DFT results

formula & space group & case & functional & result \\
\hline
TiSiNbGe3 & C2 & neutral Ge vacancy (next to 3 Ge, 3 Nb, 2 Si and 2 Ti), 36-atom cell & HSE06 & density of states within about 0.4 eV of the Fermi energy 0.285 states/eV per atom \\
monoclinic IrMgNa$_{2}$O$_{4}$ & P2/m, No. 10 & N$_\text{O}$ defect (6-fold site), 6.25% N doping & r2SCAN & density of states within about 0.4 eV of the Fermi energy 0.280 states/eV per atom; spin polarisation of the electronic states near the Fermi level -49.14 %; net spin magnetization integrated over the cell 4.934 μ_B; maximum local spin moment 0.717 μ_B \\
monoclinic In$_{6}$Pd$_{6}$Ca & C2/m, No. 12 & V$_\text{In}^{×}$ defect (14-fold site), supercell of 26 atoms & rev-vdW-DF2 & density of states within about 0.4 eV of the Fermi energy 0.464 states/eV per atom \\
rhombohedral Ti$_{5}$Nb$_{3}$C$_{8}$ & R3m, No. 160 & - & r2SCAN & density of states within about 0.4 eV of the Fermi energy 0.253 states/eV per atom \\
tetragonal Ga$_{2}$Ru$_{2}$LaB & P4/mmm, No. 123 & Li$_\text{Ga}$ defect, 1 out of 8 & PBEsol & density of states within about 0.4 eV of the Fermi energy 0.413 states/eV per atom \\
Nb2Sn2Te5SSe2 & Cm & - & HSE03 & density of states within about 0.4 eV of the Fermi energy 0.310 states/eV per atom \\
tetragonal Al$_{2}$Ag$_{2}$Ba & P4/nmm, No. 129 & - & HISS & density of states within about 0.4 eV of the Fermi energy 0.504 states/eV per atom \\
tetragonal BiInAu$_{4}$Sb$_{2}$ & I4/mmm, No. 139 & As$_\text{Bi}$ defect, 1 out of 4 & HSE06 & density of states within about 0.4 eV of the Fermi energy 0.402 states/eV per atom \\